Calculated properties

formula, space group, case, functional, result
Hf3SiO8, I-42m, on the lattice of Hf3GeO8, HSE06, lowest q = 0 optical phonon frequency ν_opt (minus sign if imaginary) 80.58 cm^-1
tetragonal BaCdPt2Al, I-4m2, -, r²SCAN, lowest q = 0 optical phonon frequency ν_opt (minus sign if imaginary) 62.16 cm^-1
rhombohedral Mg2HgZn2Te5, R3m, -, PBEsol, lowest q = 0 optical phonon frequency ν_opt (minus sign if imaginary) 18.91 cm^-1
tetragonal MgMoCu2, P4/mmm, -, PBEsol, lowest q = 0 optical phonon frequency ν_opt (minus sign if imaginary) 141.5 cm^-1
monoclinic Rb5Na3S4, Pm, -, PBEsol, lowest q = 0 optical phonon frequency ν_opt (minus sign if imaginary) 48.69 cm^-1; average ε∞ 3.729; polarization-averaged long-wavelength refractive index 1.931
F, R-3m, -, vdW-DF-cx, lowest q = 0 optical phonon frequency ν_opt (minus sign if imaginary) 39.70 cm^-1
rhombohedral MgZn2In2O6, R3m, -, PBEsol, lowest q = 0 optical phonon frequency ν_opt (minus sign if imaginary) 54.56 cm^-1
monoclinic SnFBr, C2/m, at p = 8 GPa, r2SCAN+rVV10, lowest q = 0 optical phonon frequency ν_opt (minus sign if imaginary) 17.99 cm^-1
tetragonal WMoVCrC2, P4mm, -, PBEsol, lowest q = 0 optical phonon frequency ν_opt (minus sign if imaginary) 124.6 cm^-1
cubic W2VMo, Fm-3m, keeping the Nb2VMo lattice, BEEF-vdW, lowest q = 0 optical phonon frequency ν_opt (minus sign if imaginary) 145.5 cm^-1
orthorhombic CaAg2GeS4, I222, -, LDA, lowest q = 0 optical phonon frequency ν_opt (minus sign if imaginary) 47.25 cm^-1
AuPdSn, F-43m, -, LDA, lowest q = 0 optical phonon frequency ν_opt (minus sign if imaginary) 117.7 cm^-1
Cr2S3Se, P3m1, at 8 GPa, PET-MAD-S 1.6+D3(BJ) (machine-learned potential), lowest q = 0 optical phonon frequency ν_opt (minus sign if imaginary) 64.98 cm^-1
super-Cmcm indium antimonide, -, uniaxial strain ε = +2.4% along [100], PBEsol, lowest q = 0 optical phonon frequency ν_opt (minus sign if imaginary) 17.19 cm^-1
tetragonal LuSbTe, I4/mmm, -, rev-vdW-DF2, lowest q = 0 optical phonon frequency ν_opt (minus sign if imaginary) 21.72 cm^-1
tetragonal HgCu4, I4/m, -, PET-OMat-S (machine-learned potential), lowest q = 0 optical phonon frequency ν_opt (minus sign if imaginary) 94.99 cm^-1